Simulation summary

Compound	Space group	Case	Method	Distance from the O atom to its nearest neighbour, Ge (charge 0) [Å]	Distance from the O atom to its nearest neighbour, Ge (charge -2) [Å]
ordered GeSe0.75S0.25	P-1	O_i defect, an ordered alloy	r2SCAN+rVV10	1.75	1.93